At the rev-vdW-DF2 level, Ni(dmap)2 adsorbed on Ni/Si-terminated NiSi(111) precovered with 7.8 Ni per nm² (1.54 nm² cell, dmap: 1-dimethylamino-2-propoxide) shows a length of the longest C-O bond within the adsorbed species of 1.47 Å, a length of the longest C-N bond within the adsorbed species of 1.48 Å and an intra-adsorbate Ni–N bond length of 2.20 Å. According to rev-vdW-DF2, Cu(CH3C(O)CHC(CH2)O) adsorbed on Al/Cu-terminated η2-CuAl(001) (axes b < c < a) has a length of the longest C-O bond within the adsorbed species of 1.34 Å.